| Compound | System | Functional | Remark | E(solute at its most stable site on either fracture surface) − E(solute on a substitutional site in bulk Ru) [eV] |
|---|---|---|---|---|
| Pd segregated at the Σ7 (213̄0)[0001] symmetric tilt grain boundary in hcp Ru | one solute per 0.61 nm² of boundary area | r²SCAN | not checked against measurements; the host has moments that may be an artifact | -1.48 |